First-principles data

At the AMSET without the carriers' screening of phonons (r²SCAN's bands fitted to HSE06's, with spin-orbit coupling) level, Au$_3$NbTe$_4$ (No. 42) shows an AMSET-calculated electron mobility μ$_e$ at 900 K of 36 cm²/Vs, a peak n-type thermoelectric power factor S²σ at 900 K from AMSET of 20.7 μW/(cm K²), an AMSET-predicted Seebeck coefficient α at 900 K for 10¹⁹ cm⁻³ electron doping of -426 μV/K, a zT_max (n-type, 900 K, assumed κ$_{lat}$) of 1.26, an electron drift mobility along the second-best axis at T = 900 K from AMSET of 42 cm²/Vs and a 1/τ$_{POP}$ (electrons, pure crystal, 900 K) of 45.7 per ps. According to AMSET without the carriers' screening of phonons (r²SCAN's bands fitted to HSE06's, with spin-orbit coupling), LiMoO$_2$ (No. 2) has an AMSET-calculated electron mobility μ$_e$ at 900 K of 3 cm²/Vs, a peak n-type thermoelectric power factor S²σ at 900 K from AMSET of 13.3 μW/(cm K²), an AMSET-predicted Seebeck coefficient α at 900 K for 10¹⁹ cm⁻³ electron doping of -581 μV/K, a zT_max (n-type, 900 K, assumed κ$_{lat}$) of 0.88, an electron drift mobility along the second-best axis at T = 900 K from AMSET of 2 cm²/Vs and a 1/τ$_{POP}$ (electrons, pure crystal, 900 K) of 396.7 per ps. According to AMSET without the carriers' screening of phonons (r²SCAN's bands fitted to HSE06's, with spin-orbit coupling), ScSe$_2$Tl (No. 166) (temperature: 900, bands: hse06, carriers: electrons, doping: 19) has an AMSET-calculated electron mobility μ$_e$ at 900 K of 4 cm²/Vs, an electron drift mobility along the second-best axis at T = 900 K from AMSET of 5 cm²/Vs, a ratio of POP to total scattering rate for electrons in the pristine crystal at T = 900 K of 95 %, a 1/τ$_{POP}$ (electrons, pure crystal, 900 K) of 423.1 per ps, an electron drift mobility μ computed using AMSET at a carrier density of 10¹⁹ cm⁻³ and 900 K of 4 cm²/Vs and an electrical conductivity σ calculated with AMSET for 10¹⁹ cm⁻³ electron doping at 900 K of 7 S/cm. According to AMSET without the carriers' screening of phonons (r²SCAN's bands fitted to HSE06's, with spin-orbit coupling), BiS$_4$Tl (No. 73) (temperature: 900, bands: hse06, carriers: electrons, doping: 19) has an AMSET-calculated electron mobility μ$_e$ at 900 K of 12 cm²/Vs, an electron drift mobility along the second-best axis at T = 900 K from AMSET of 12 cm²/Vs, a ratio of POP to total scattering rate for electrons in the pristine crystal at T = 900 K of 97 %, a 1/τ$_{POP}$ (electrons, pure crystal, 900 K) of 300.0 per ps, an electron drift mobility μ computed using AMSET at a carrier density of 10¹⁹ cm⁻³ and 900 K of 12 cm²/Vs and an electrical conductivity σ calculated with AMSET for 10¹⁹ cm⁻³ electron doping at 900 K of 20 S/cm. At the AMSET without the carriers' screening of phonons (r²SCAN's bands fitted to HSE06's, with spin-orbit coupling) level, AgCuSc2Te4 (P3m1) (temperature: 900, bands: hse06, carriers: electrons, doping: 19) shows an AMSET-calculated electron mobility μ$_e$ at 900 K of 11 cm²/Vs, an electron drift mobility along the second-best axis at T = 900 K from AMSET of 16 cm²/Vs, a ratio of POP to total scattering rate for electrons in the pristine crystal at T = 900 K of 91 %, a 1/τ$_{POP}$ (electrons, pure crystal, 900 K) of 183.3 per ps, an electron drift mobility μ computed using AMSET at a carrier density of 10¹⁹ cm⁻³ and 900 K of 10 cm²/Vs and an electrical conductivity σ calculated with AMSET for 10¹⁹ cm⁻³ electron doping at 900 K of 18 S/cm. At the AMSET, without screening, in r²SCAN with spin-orbit coupling level, B-divanadium pentoxide (No. 15) (temperature: 900, carriers: electrons, doping: 19) shows an AMSET-calculated electron mobility μ$_e$ at 900 K of 2 cm²/Vs, an AMSET-predicted Seebeck coefficient α at 900 K for 10¹⁹ cm⁻³ electron doping of -536 μV/K and a peak n-type thermoelectric power factor S²σ at 900 K from AMSET of 7.8 μW/(cm K²). According to AMSET without the carriers' screening of phonons (r²SCAN's bands fitted to HSE06's, with spin-orbit coupling), Cu$_2$MoO$_4$ (No. 13) (temperature: 900, bands: hse06, carriers: electrons, doping: 19) has an AMSET-calculated electron mobility μ$_e$ at 900 K of 1 cm²/Vs, an electron drift mobility along the second-best axis at T = 900 K from AMSET of 1 cm²/Vs, a ratio of POP to total scattering rate for electrons in the pristine crystal at T = 900 K of 92 %, a 1/τ$_{POP}$ (electrons, pure crystal, 900 K) of 369.3 per ps, an electron drift mobility μ computed using AMSET at a carrier density of 10¹⁹ cm⁻³ and 900 K of 1 cm²/Vs and an electrical conductivity σ calculated with AMSET for 10¹⁹ cm⁻³ electron doping at 900 K of 2 S/cm. At the AMSET without the carriers' screening of phonons (r²SCAN's bands fitted to HSE06's, with spin-orbit coupling) level, mercury(II) sulfide (No. 15) (temperature: 900, bands: hse06, carriers: electrons, doping: 19) shows an AMSET-calculated electron mobility μ$_e$ at 900 K of 10 cm²/Vs, an electron drift mobility along the second-best axis at T = 900 K from AMSET of 8 cm²/Vs, a ratio of POP to total scattering rate for electrons in the pristine crystal at T = 900 K of 97 %, a 1/τ$_{POP}$ (electrons, pure crystal, 900 K) of 375.1 per ps, an electron drift mobility μ computed using AMSET at a carrier density of 10¹⁹ cm⁻³ and 900 K of 9 cm²/Vs and an electrical conductivity σ calculated with AMSET for 10¹⁹ cm⁻³ electron doping at 900 K of 15 S/cm. According to AMSET without the carriers' screening of phonons (r²SCAN's bands fitted to HSE06's, with spin-orbit coupling), GaO$_6$Rh$_3$ (No. 146) (temperature: 900, bands: hse06, carriers: electrons, doping: 19) has an AMSET-calculated electron mobility μ$_e$ at 900 K of 3 cm²/Vs, an electron drift mobility along the second-best axis at T = 900 K from AMSET of 3 cm²/Vs, a ratio of POP to total scattering rate for electrons in the pristine crystal at T = 900 K of 70 %, a 1/τ$_{POP}$ (electrons, pure crystal, 900 K) of 164.0 per ps, an electron drift mobility μ computed using AMSET at a carrier density of 10¹⁹ cm⁻³ and 900 K of 3 cm²/Vs and an electrical conductivity σ calculated with AMSET for 10¹⁹ cm⁻³ electron doping at 900 K of 4 S/cm. According to AMSET, without screening, in r²SCAN with spin-orbit coupling, CoSbS (Pbca) (temperature: 900, carriers: electrons, doping: 19) has an AMSET-calculated electron mobility μ$_e$ at 900 K of 11 cm²/Vs, an AMSET-predicted Seebeck coefficient α at 900 K for 10¹⁹ cm⁻³ electron doping of -578 μV/K and a peak n-type thermoelectric power factor S²σ at 900 K from AMSET of 41.6 μW/(cm K²). According to AMSET without the carriers' screening of phonons (r²SCAN's bands fitted to HSE06's, with spin-orbit coupling), BaCu$_2$O$_4$ (No. 88) (temperature: 900, bands: hse06, carriers: electrons, doping: 19) has an AMSET-calculated electron mobility μ$_e$ at 900 K of 0.0 cm²/Vs, an electron drift mobility along the second-best axis at T = 900 K from AMSET of 0.0 cm²/Vs, a ratio of POP to total scattering rate for electrons in the pristine crystal at T = 900 K of 93 %, a 1/τ$_{POP}$ (electrons, pure crystal, 900 K) of 387.4 per ps, an electron drift mobility μ computed using AMSET at a carrier density of 10¹⁹ cm⁻³ and 900 K of 0.0 cm²/Vs and an electrical conductivity σ calculated with AMSET for 10¹⁹ cm⁻³ electron doping at 900 K of 1 S/cm. At the AMSET without the carriers' screening of phonons (r²SCAN's bands fitted to HSE06's, with spin-orbit coupling) level, Ni$_3$O$_{14}$PdTl$_4$ (No. 166) (temperature: 900, bands: hse06, carriers: electrons, doping: 19) shows an AMSET-calculated electron mobility μ$_e$ at 900 K of 1 cm²/Vs, an electron drift mobility along the second-best axis at T = 900 K from AMSET of 2 cm²/Vs, a ratio of POP to total scattering rate for electrons in the pristine crystal at T = 900 K of 89 %, a 1/τ$_{POP}$ (electrons, pure crystal, 900 K) of 368.7 per ps, an electron drift mobility μ computed using AMSET at a carrier density of 10¹⁹ cm⁻³ and 900 K of 1 cm²/Vs and an electrical conductivity σ calculated with AMSET for 10¹⁹ cm⁻³ electron doping at 900 K of 2 S/cm. At the AMSET without the carriers' screening of phonons (r²SCAN's bands fitted to HSE06's, with spin-orbit coupling) level, Mg11SnAs8 (P-3m1) (temperature: 900, bands: hse06, carriers: electrons, doping: 19) shows an AMSET-calculated electron mobility μ$_e$ at 900 K of 30 cm²/Vs, an electron drift mobility along the second-best axis at T = 900 K from AMSET of 26 cm²/Vs, a ratio of POP to total scattering rate for electrons in the pristine crystal at T = 900 K of 98 %, a 1/τ$_{POP}$ (electrons, pure crystal, 900 K) of 186.6 per ps, an electron drift mobility μ computed using AMSET at a carrier density of 10¹⁹ cm⁻³ and 900 K of 29 cm²/Vs and an electrical conductivity σ calculated with AMSET for 10¹⁹ cm⁻³ electron doping at 900 K of 46 S/cm. According to AMSET without the carriers' screening of phonons (r²SCAN's bands fitted to HSE06's, with spin-orbit coupling), KMo$_2$O$_4$ (No. 2) (temperature: 900, bands: hse06, carriers: electrons, doping: 19) has an AMSET-calculated electron mobility μ$_e$ at 900 K of 0.0 cm²/Vs, an electron drift mobility along the second-best axis at T = 900 K from AMSET of 0.0 cm²/Vs, a ratio of POP to total scattering rate for electrons in the pristine crystal at T = 900 K of 92 %, a 1/τ$_{POP}$ (electrons, pure crystal, 900 K) of 788.5 per ps, an electron drift mobility μ computed using AMSET at a carrier density of 10¹⁹ cm⁻³ and 900 K of 0.0 cm²/Vs and an electrical conductivity σ calculated with AMSET for 10¹⁹ cm⁻³ electron doping at 900 K of 1 S/cm. According to AMSET without the carriers' screening of phonons (r²SCAN's bands fitted to HSE06's, with spin-orbit coupling), Ag$_3$TaTe$_4$ (No. 215) (temperature: 900, bands: hse06, carriers: electrons, doping: 19) has an AMSET-calculated electron mobility μ$_e$ at 900 K of 6 cm²/Vs, an electron drift mobility along the second-best axis at T = 900 K from AMSET of 6 cm²/Vs, a ratio of POP to total scattering rate for electrons in the pristine crystal at T = 900 K of 73 %, a 1/τ$_{POP}$ (electrons, pure crystal, 900 K) of 105.0 per ps, an electron drift mobility μ computed using AMSET at a carrier density of 10¹⁹ cm⁻³ and 900 K of 5 cm²/Vs and an electrical conductivity σ calculated with AMSET for 10¹⁹ cm⁻³ electron doping at 900 K of 8 S/cm. At the AMSET without the carriers' screening of phonons (r²SCAN's bands fitted to HSE06's, with spin-orbit coupling) level, NiAs-type magnesium telluride (No. 194) shows an AMSET-calculated electron mobility μ$_e$ at 900 K of 26 cm²/Vs, a peak n-type thermoelectric power factor S²σ at 900 K from AMSET of 10.1 μW/(cm K²), an AMSET-predicted Seebeck coefficient α at 900 K for 10¹⁹ cm⁻³ electron doping of -337 μV/K, a zT_max (n-type, 900 K, assumed κ$_{lat}$) of 0.57, an electron drift mobility along the second-best axis at T = 900 K from AMSET of 23 cm²/Vs and a 1/τ$_{POP}$ (electrons, pure crystal, 900 K) of 224.1 per ps.